r2SCAN gives the Al-Ru pair (Al on Cu's site and Ru on Cu's site) in Cu in Fm-3m (108-site supercell, 2.52 Å apart, on lattice sites 2.53 Å apart, sharing 4 host neighbours) an excess relaxation volume of the pair over the two separated defects combined of 0.2 Å³, a max. displacement of a matrix atom of 0.06 angstrom, a QTAIM atomic charge q(Al) of 1.81 e, a d<sub>min</sub>(Al-Cu) of 2.54 angstrom, an offset Δr(Al) from the lattice site of 0.01 angstrom and a QTAIM atomic charge q(Ru) of -0.59 e.
r2SCAN predicts that the Al-F pair (Al on Mo's site and F off-centre on a vacant Mo site) in Mo in Im-3m (108-site supercell, 3.77 Å apart, on lattice sites 4.46 Å apart, sharing 2 host neighbours, F beside 5 Mo) has an excess relaxation volume of the pair over the two separated defects combined of -0.2 Å³, a max. displacement of a matrix atom of 0.09 angstrom, a QTAIM atomic charge q(Al) of 1.03 e, a d<sub>min</sub>(Al-Mo) of 2.76 angstrom, an offset Δr(Al) from the lattice site of 0.01 angstrom and a QTAIM atomic charge q(F) of -0.79 e.